Calculated properties

With r2SCAN, we obtain for the (201) surface of Ca2 Cu2 Mg1 [C2/c] a work function Φ of 3.0 eV.
Calculations on the neutral point defect V<sub>Sb</sub> in sudburyite (PdSb) with r2SCAN yield a vacancy-induced Δμ<sub>tot</sub> of 0.00 Bohr magnetons.
With r²SCAN+U, we obtain for Cr1 Cs1 K2 O4 [I-42m] a theoretical band gap of 0.5 eV.
Calculations on a dilute Au solute in HfTa5C6 [C2/m] with r2SCAN yield an Au solution energy E<sub>sol</sub> of 4.78 eV, a gold solution energy E<sub>sol</sub> at saturation of 4.84 eV and a volume change per Au solute atom of 16.4 Å3.
Calculations on Ga1 In1 Mg1 S4 [I-4] with r²SCAN+rVV10 yield a volume of 23 Å³/atom.
Experiment gives AgSbTe2 (Fm-3m) a formation enthalpy of -44.5 kJ/mol (298 K, EMF). With r2SCAN, we obtain for AgSbTe2 [R-3m] a formation energy of -0.1 eV/atom.
Calculations on the (120) surface of Ho2 Nb3 Si4 [Pnma] with r2SCAN yield a work function Φ of 3.9 eV.
Calculations on the (001) surface of KNaNdTaO5 [P4/nmm] with r2SCAN (remark: may be polar) yield an E<sub>surf</sub> of 1.4 J/m2.
Calculations on the point defect H<sub>i</sub> in Ba1 Li2 S4 Sn1 [I-42m] with the study of a defect (r²SCAN, against HSE06's band edges) yield an energy of formation of the defect with the Fermi energy at the gap centre, in the growth limit that favours it of 1.68 eV.
Calculations on Ba3ScN3 [P63/m] with r2SCAN yield a rigidity modulus of 14 GPa and a Young's modulus E of 38 GPa.
Calculations on Ga1 La2 N1 [Cmcm] with r2SCAN yield a theoretical band gap of 0.0 eV.
With r²SCAN+rVV10, we obtain for Pt2InSe3 [P-3m1] a rigidity modulus of 31 GPa and a Young's modulus E of 80 GPa.
Calculations on Ge1 Li2 Mg1 O4 [Pc] with r2SCAN yield a mass density of 3.35 g/cm^3, an energy relative to the most stable decomposition products of -15 meV/atom and an atomization energy per atom of 4.87 eV/atom.
Calculations on Fe3 Ir1 Zr2 [R-3m] with r2SCAN yield a formation energy of -0.4 eV/atom.
In the lab, C (diamond, Fd-3m) shows a formation enthalpy of 1.9 kJ/mol (from graphite). Calculations on C [Immm] with HSE06+D3 yield a formation energy of 0.4 eV/atom.
Calculations on the (101) surface of Zr4NbGa3 [I4/mcm] with r2SCAN yield a work function Φ of 3.6 eV.
With an optimally tuned hybrid (PBE-based, with a spin-orbit correction), we obtain for Hg2 S3 Zn1 [Cmc2<sub>1</sub>] a min. direct gap minus E<sub>g</sub> (optimally tuned hybrid DFT) of 0.00 eV.
Calculations on Ca1 Pd3 Si2 [C2/m] with r2SCAN yield a volume of 17 Å³/atom.
Calculations on the (111) surface of NiZnSb [F-43m] with RPA, on RPBE's structures yield an adsorption energy of CO in the random phase approximation of -1.26 eV.
With r2SCAN, we obtain for Ni6 Ti1 W1 [Pmm2] a B<sub>0</sub> of 241 GPa.
Calculations on the (110) surface of YMoB4 [Pbam] with r2SCAN yield an E<sub>surf</sub> of 2.7 J/m2.
With r²SCAN+rVV10, we obtain for the (110) surface of Al2 Si1 Te1 [I-42d] an E<sub>surf</sub> of 0.8 J/m2.
Calculations on Ho1 In7 S48 Sb24 [Cm] with HSE06+D3 yield a volume of 24 Å³/atom.
With the study of doping limits (r²SCAN+rVV10, against HSE06's band edges), we obtain for Al4 Se3 [Pnnm] an n-type Fermi-level limit below E<sub>C</sub> of 1.45 eV.